| crystal | system | method | remark | shortest hydrogen–silicon distance, from the molecule to the surface [angstrom] | Q_Bader(adsorbate) [e] |
|---|---|---|---|---|---|
| non-crystalline Al₂O₃ with 7.2 surface OH groups per square nanometer | H2 adsorbed on a full inhibitor layer of (diethylamino)trimethylsilane (bound by SiMe3(NEt2) + H* → SiC3H9* + C4H11N; 2.7 per nm²), 1.11 nm² cell | r2SCAN+rVV10 | one patch of a glass that a learned potential made; the slab has a lower form | 3.21 | 0.00 |